Calculated properties

pristine Cu(111), S atom (bonded to 3 Cu of the surface) of adsorbed atomic S, areal coverage of 1.14 per square nanometer; r²SCAN+rVV10; shortest S(adsorbate)–Cu(surface) bond length: 2.20 Å; d_max(S–Cu) to the surface: 2.21 Å; vertical distance above the highest heavy atom of the adsorbate-free surface: 1.6 Å
CH3N/Ru(10-15) adsorption system; r²SCAN+rVV10//rev-vdW-DF2 (remark: the same calculation in rev-vdW-DF2 missed its lab check); formation energy taking CH4(g), NH3(g) and H2(g) as reference states: 0.08 eV
transition state of the gas-phase reaction Zr(N(CH3)2)4 + cyclo[OSiH2OSiH2] → Zr(OSiH2OSiH2N(CH3)2)(N(CH3)2)3, singlet path, step 2 of 2; second reactant: a molecular model of a siloxane ring of two Si; surface modeled: silica; ωB97X-D3(BJ); zirconium–nitrogen distance for the bond that the reaction cleaves: 2.32 Å; bond order (Mayer) of the Zr–N bond broken on going from reactants to products: 0.36; silicon–oxygen distance for the bond that the reaction cleaves: 1.92 Å; bond order (Mayer) of the Si–O bond broken on going from reactants to products: 0.57; Zr-O bond distance (bond that forms during the reaction): 2.19 Å; Mayer bond order of the Zr–O bond formed in the reaction: 0.33
the reaction CH3CHCH* → CH3CHC* + H* on Al-terminated θ-CuAl2(001); harmonic transition-state theory on r²SCAN+rVV10//rev-vdW-DF2 (remark: the same calculation in rev-vdW-DF2 missed its lab check on barriers); log₁₀ of the forward rate constant kf (s⁻¹) at 200 °C: 1.4; log₁₀ of the forward rate constant kf (s⁻¹) at 300 °C: 3.6; log₁₀ of the forward rate constant kf (s⁻¹) at 400 °C: 5.1; lg(k_rev/s⁻¹) at 300 °C, site-normalised, unit coverages: 8.8
amorphous In-Ga-O with In:Ga = 3:1, O atom (neighbours Ga at 1.85 Å (which has 5 O), Ga at 1.92 Å (5 O), In at 2.19 Å (6 O)), pristine, quenched model 4, 1 eV broadening, energies calibrated against the measured ZnO peak; LAK with a full core hole on r²SCAN geometries (remark: such values missed their lab check; a learned potential made the glass); rising-edge energy at 0.25 Mb in the O K-edge absorption spectrum: 532.33 eV; O K-edge XAS centroid (528–548 eV): 538.85 eV; photon energy of the 1st of 3 absorption maxima at the oxygen K edge: 534.8 eV; absorption peak position E_peak at the O K edge (peak 2 of 3): 538.4 eV; O K-edge photoabsorption peak location (no. 3 of 3): 546.1 eV
tellurium-doped P6₃mc GaN with 1.39% substitution on the nitrogen sublattice (6.1×10²⁰ dopant atoms/cm³), neutral dopants in a periodic supercell, lattice constants fixed at the undoped r2SCAN values, 3m site symmetry; r²SCAN (remark: not checked against measurements); average bond length around Te: 2.433 Å; distance from Te to its closest neighboring atom: 2.428 Å; d_max(Te–NN): 2.450 Å; displacement of the Te atom from its ideal lattice site: 0.07 Å; mean undoped-host bond length at the substitution site: 1.948 Å
Sc-doped layered hexagonal GaN (37.5% of cation sites, layers held flat), fully relaxed, single Ga30Sc18N48 SQS; r²SCAN+rVV10; lattice parameter a: 3.469 Å; lattice constant c: 4.529 Å
Ir(Me-amd)(CO)2/CH3CH2I/H2 thermal ALD process for Ir on Ir(111), doses: 10 Pa for 2 s then 100 Pa for 10 s then 100 Pa for 10 s, with 5 s purges, Me-amd: N,N'-dimethylacetamidinate; a mean-field microkinetic model on r²SCAN+rVV10//rev-vdW-DF2 (worse than guessing on published processes) (remark: this model missed its lab check; the model has no sink for the precursor's carbon, so any that stays limits growth; the window has gaps); ALD window lower temperature limit, 50–400 °C scan: 150 °C
OH-terminated amorphous SiO2 (4.1 OH nm⁻²), band of the torsion of CH3 bonded to C (mixed with the skeletal bend at Hf bonded to three N and O; 2 modes per cell) at the reacting site after the step O-H* + Hf(NEtMe)4 → O-Hf(NEtMe)3* + HNEtMe, slab model with a cell area of 1.5 nm²; r²SCAN+rVV10 (remark: not checked against measurements; one small patch, and a learned potential made the glass; the product may have lower forms; less sure, as it couples to atoms that were held); out-of-plane IR intensity per cell: 3.9 km/mol
gaseous As(OEt), name: ethoxoarsenic; ωB97M-V//ωB97X-D3(BJ) (remark: the singlet is spin-contaminated, so the true gap is probably about twice this); Eel(S = 0) − Eel(S = 1): 0.27 eV
4-atom Mo cluster on the Ta(110) surface, without surface reaction; RPBE (remark: the same calculation in r2SCAN+rVV10 missed its lab check); energy of the heaped or upright form less the flat-lying form: 1.88 eV
surface reaction BO(ads) → B(ads) + O(ads) on Al-terminated RuAl(100); harmonic transition-state theory on optB88-vdW//rev-vdW-DF2 (remark: the same calculation in rev-vdW-DF2 missed its lab check on barriers); log₁₀ of the forward rate constant kf (s⁻¹) at 200 °C: -6.6; log₁₀ of the forward rate constant kf (s⁻¹) at 300 °C: -3.2; log₁₀ of the forward rate constant kf (s⁻¹) at 400 °C: -0.9; lg(k_rev/s⁻¹) at 300 °C, site-normalised, unit coverages: 8.2
(0001) surface of cobalt carrying 7.1 Cl per nm² on the terrace, etch step *CoCl2 + *Cl → CoCl3(g) (the Co is an adatom, and takes Cl from the terrace), in-plane supercell area: 0.84 nm2; rev-vdW-DF2//r²SCAN+rVV10 (remark: not checked against measurements; the open-shell product is less sure); max_(i<j) (Ej − Ei) along the reaction path, including desorption: 1.64 eV
MoO2Cl2* → MoOCl2* + O* on Mo(321) precovered with 10.8 H/nm², periodic surface cell of 1.11 square nanometres; rev-vdW-DF2 (remark: this method missed its lab check on clean surfaces' barriers; the layer rearranges into a higher form than its reference, and a lower one may exist); transition-state energy referenced to the vapor-phase reactant: -4.05 eV; ΔETS relative to the clean surface (gas-phase reference for both): 1.84 eV
hexagonal YZnSn (space group P6_3/mmc), crystal structure from r2SCAN; r²SCAN + Boltzmann transport with a constant relaxation time (remark: this method missed its lab check on Hall coefficients for a constant mean free path); ordinary RH at 295 K (H ∥ a, low-field limit, negative if electron-like): -7.76 ×10⁻¹⁰ m³/C; low-field ordinary Hall coeff. (295 K, B ∥ c, n-type negative): 8.95 ×10⁻¹⁰ m³/C; ordinary RH at 295 K (low-field limit, directional average, negative if electron-like): -2.19 ×10⁻¹⁰ m³/C
amorphous SiBCN with 8 at.% H (Si28B24N54C8H10 model), one H2 molecule; transition-state theory on r²SCAN+rVV10 (remark: not checked against measurements; the glass is a bond-switching model; for the intact gas, which may also react with the glass; uncertain by an order of magnitude or more; a real film may be far more permeable); median log10 gas permeability over 5 cells (mol·m⁻¹·s⁻¹·Pa⁻¹, dilute limit, 25 °C): -20.7; median log10 gas permeability over 5 cells (mol·m⁻¹·s⁻¹·Pa⁻¹, dilute limit, 200 °C): -17.9; median log10 gas permeability over 5 cells (mol·m⁻¹·s⁻¹·Pa⁻¹, dilute limit, 400 °C): -16.5